Simulation summary

With LAK on r2SCAN geometries, we obtain for a Ga atom (bonded to 4 O at 1.82 to 1.88 Å) (the higher in coupling of 2 such) in a-InGaZnO₄ at a low density of 5.24 g/cm³ (sample 5, generated by quenching, no defect introduced) (remark: such values missed their lab check; a learned potential made the glass) a ⁷¹Ga C_Q of 13.5 MHz.
Calculations on a Ga atom (bonded to 4 O; 3.82 Å from the defect) at an O vacancy holding two H (charge +2; as one H on metal and a hydroxyl; the missing O was bonded to 2 In and 2 Zn; nearest metals Zn at 1.9 Å, In at 2.2 Å, In at 2.2 Å, Zn at 2.6 Å and Zn at 3.5 Å) in a-InGaZnO (In:Ga:Zn = 2:1:1) with DFT (r2SCAN) (remark: such values missed their lab check; a learned potential made the glass; the sign means little, as η is near 1) yield a ⁷¹Ga C_Q of 19.6 MHz and an electric field gradient asymmetry parameter of 0.98.
With HSE06 on r2SCAN geometries, we obtain for a Ga atom (bonded to 4 O at 1.80 to 1.89 Å) (the lower in coupling of 2 such) in amorphous Ga₂O₃ (sample 3, generated by quenching, no defect introduced) (remark: such values missed their lab check; a learned potential made the glass) a ⁷¹Ga C_Q of -19.5 MHz.
Calculations on a Ga atom (bonded to 4 O; 3.37 Å from the defect) at interstitial H (charge +1; as a hydroxyl; nearest metals Zn at 2.5 Å, In at 2.6 Å, Ga at 2.6 Å, In at 3.3 Å and Ga at 3.4 Å) in a-InGaZnO (In:Ga:Zn = 4:2:3) with HSE06 on r2SCAN geometries (remark: such values missed their lab check; a learned potential made the glass; includes a lasting rearrangement of the glass) yield a ⁷¹Ga C_Q of -22.4 MHz.
Calculations on a Ga atom (neighbours O at 1.85, 1.88, 1.89, 1.93 and 2.26 Å; nearest metal Ga at 3.08 Å; 3.48 Å from the defect) at interstitial H (charge +1; as a hydroxyl; nearest metals Ga at 2.3 Å, Ga at 2.4 Å, Zn at 2.4 Å, Ga at 2.7 Å and Ga at 2.8 Å) in amorphous Ga-Zn mixed oxide with a molar Ga-to-Zn ratio of 5:1 with DFT (r2SCAN) (remark: such values missed their lab check; a learned potential made the glass; the sign means little, as η is near 1) yield a ⁷¹Ga C_Q of 10.0 MHz and an electric field gradient asymmetry parameter of 1.
Calculations on a Ga atom (bonded to 4 O at 1.79 to 1.90 Å) in a-InGaZnO (In:Ga:Zn = 1:3:2) (sample 5, generated by quenching, no defect introduced) with r2SCAN with semicore states (remark: such values missed their lab check; a learned potential made the glass) yield a ⁷¹Ga C_Q of -25.0 MHz.
Calculations on a Ga atom (with a share of the trapped electrons; neighbours O at 1.84, 1.92 and 1.94 Å; nearest metal Ga at 2.47 Å; 1.61 Å from the defect) at an O vacancy (charge 0; the missing O was bonded to 3 Ga; nearest metals Ga at 1.6 Å, Ga at 1.6 Å, Ga at 2.4 Å, Ga at 3.2 Å and Zn at 3.4 Å) in a-InGaZnO (In:Ga:Zn = 1:2:1) with LAK on r2SCAN geometries (remark: such values missed their lab check; a learned potential made the glass; the sign means little, as η is near 1) yield a ⁷¹Ga C_Q of -20.0 MHz and an electric field gradient asymmetry parameter of 0.84.
With HSE06 on r2SCAN geometries, we obtain for a Ga atom (bonded to 4 O; to 5 O without the defect; 2.13 Å from the defect) at an O vacancy (charge 0; the missing O was bonded to 2 In and 2 Ga; nearest metals In at 2.1 Å, In at 2.1 Å, Ga at 2.1 Å, Ga at 2.4 Å and In at 3.5 Å) in a-InGaZnO (In:Ga:Zn = 3:2:1) (remark: such values missed their lab check; a learned potential made the glass) a ⁷¹Ga C_Q of 10.6 MHz.